- 4H-SiC, chlorine on the carbon site neighboring hydrogen in an interstitial position (Cl_C–H_i), lowest-energy configuration for each charge state: DFT-r2SCAN (remark: not checked against measurements) Ω_rel for q = +2 with EF at the valence-band maximum 13.5 Å^3, relaxation volume (charge state +2, electron reservoir at the CBM) 14.2 Å^3, gradient of formation energy against tensile biaxial strain, (001) plane, charge +2, p-type limit (EF at VBM) -421 meV/%, lowest slope of formation energy vs. tensile strain among defect orientations, uniaxial stress along [100], charge +2, Fermi level at the valence band maximum -172 meV/%, max. dE_f/dε over orientations (uniaxial stress ∥ [100], tensile ε > 0, q = +2, EF = E_VBM) -161 meV/%
- diamond cubic Si (space group Fd-3m), C on Si's site next to interstitial O, in its lowest form at each charge: DFT-HSE06 relaxation volume ΔV_rel of the 0 charge state -14.1 Å^3, lowest (most negative or least positive) strain derivative of the formation energy among defect orientations, (001) biaxial tension, q = 0 95 meV/%, upper bound over defect orientations of the formation energy change per unit tensile biaxial strain in the (001) plane, defect charge 0 115 meV/%, lowest slope of formation energy vs. tensile strain among defect orientations, uniaxial stress along [110], charge 0 -5 meV/%, maximum ∂E_form/∂ε over orientations, uniaxial tension along [110] with lateral relaxation, charge state 0 104 meV/%
- polar orthorhombic HfO2 (space group Pca2_1, No. 29), sulfur in an interstitial position (S_i), in the most stable geometry along its diffusion pathway: DFT-PBEsol (remark: a rival form or path lies close; not checked against measurements) Ω_rel for q = +2 with EF at the valence-band maximum 13.2 Å^3, relaxation volume (charge state +2, electron reservoir at the CBM) 16.8 Å^3
- wurtzite AlN, boron on the aluminum site neighboring hydrogen in an interstitial position (B_Al–H_i), lowest-energy configuration for each charge state: DFT-HSE06 (remark: not checked against measurements) Ω_rel for q = -1 with EF at the valence-band maximum -1.8 Å^3, relaxation volume (charge state -1, electron reservoir at the CBM) -8.8 Å^3, gradient of formation energy against tensile biaxial strain, (001) plane, charge -1, p-type limit (EF at VBM) -93 meV/%, lowest slope of formation energy vs. tensile strain among defect orientations, uniaxial stress along [100], charge -1, Fermi level at the valence band maximum -66 meV/%, max. dE_f/dε over orientations (uniaxial stress ∥ [100], tensile ε > 0, q = -1, EF = E_VBM) 33 meV/%